Computed values

monoclinic ZrO2 (P21/c), C on O's site next to Y on Zr's site, charge +2, spin 1/2, on the O site with 3 Zr at a mean 2.09 Å, about C1 symmetry, nucleus: Y with 6 O at 2.15 to 2.30 Å and 1 C at 2.67 Å, part of the defect, 2.67 Å from the atom with the most spin; DD-PBE0 on HSE06 geometries (remark: the isotropic part lacks core polarization); A_iso(⁸⁹Y): 1.77 MHz; Y-89 axial HFCC b (A∥ = a_iso + 2b): -0.23 MHz
cubic Y2O3 (Ia-3), complex formed by a Ca substitutional on Y and a N substitutional on O, charge +1, spin 1/2, on the Y site with 6 O at a mean 2.28 Å, about C1 symmetry, nucleus: Y with 6 O at 2.24 to 2.35 Å, 5.01 Å from the atom with the most spin; DD-PBE0 on HSE06 geometries (remark: the isotropic part lacks core polarization); A_iso(⁸⁹Y): -1.60 MHz; Y-89 axial HFCC b (A∥ = a_iso + 2b): -0.17 MHz
monoclinic HfO2 (P21/c), N on O's site next to Y on Hf's site, charge +3, spin 1/2, on the O site with 3 Hf at a mean 2.08 Å, about C1 symmetry, nucleus: Y with 6 O at 2.11 to 2.30 Å and 1 N at 2.95 Å, part of the defect, 2.95 Å from the atom with the most spin; HSE06 (remark: the isotropic part lacks core polarization); A_iso(⁸⁹Y): 0.82 MHz; Y-89 axial HFCC b (A∥ = a_iso + 2b): -0.12 MHz
alpha-Al2O3 (R-3c), complex formed by a C substitutional on Al and an Y substitutional on Al, charge 0, spin 1/2, about C1 symmetry, nucleus: Y with 7 O at 1.98 to 2.98 Å, part of the defect, 3.19 Å from the atom with the most spin; DD-PBE0 on HSE06 geometries (remark: the isotropic part lacks core polarization); A_iso(⁸⁹Y): -8.04 MHz; Y-89 axial HFCC b (A∥ = a_iso + 2b): -0.66 MHz
AlN, complex formed by an Y substitutional on Al and a Zn substitutional on Al, charge 0, spin 1/2, about Cs symmetry, nucleus: Y with 5 N at 2.14 to 2.82 Å, part of the defect, 2.17 Å from the atom with the most spin; r2SCAN on HSE06 geometries (remark: the isotropic part lacks core polarization); A_iso(⁸⁹Y): -5.22 MHz; Y-89 axial HFCC b (A∥ = a_iso + 2b): -8.48 MHz
ordered Hf0.5Zr0.5O2 (Pc), complex formed by a Ti substitutional on Hf and an Y substitutional on Zr, polar orthorhombic phase, Hf and Zr in alternate (001) planes, charge 0, spin 1/2, about C1 symmetry, nucleus: Y with 8 O at 2.16 to 3.02 Å, part of the defect, 2.38 Å from the atom with the most spin; HSE06 (remark: hardly checked against measurements for such a metal; a lower, rearranged state exists; the isotropic part lacks core polarization); A_iso(⁸⁹Y): 0.66 MHz; Y-89 axial HFCC b (A∥ = a_iso + 2b): -0.46 MHz
anatase TiO2 (I4_1/amd), complex formed by an Y substitutional on Ti and an Y substitutional on Ti, charge -1, spin 1/2, about C1 symmetry, nucleus: Y with 6 O at 2.10 to 2.28 Å, part of the defect, 4.64 Å from the atom with the most spin; PBEsol on HSE06 geometries (remark: the isotropic part lacks core polarization); A_iso(⁸⁹Y): 0.29 MHz; Y-89 axial HFCC b (A∥ = a_iso + 2b): -0.02 MHz
hexagonal La2O3 (P-3m1), Y on La's site next to a vacancy of O, charge -1, spin 1/2, on the O site with 6 La at a mean 2.73 Å, about C1 symmetry, nucleus: Y with 6 O at 2.22 to 3.05 Å, part of the defect, 5.19 Å from the atom with the most spin; r2SCAN on HSE06 geometries (remark: this charge is never the stable one; the defect's images may have set the spin's place; the isotropic part lacks core polarization); A_iso(⁸⁹Y): -0.80 MHz; Y-89 axial HFCC b (A∥ = a_iso + 2b): -0.95 MHz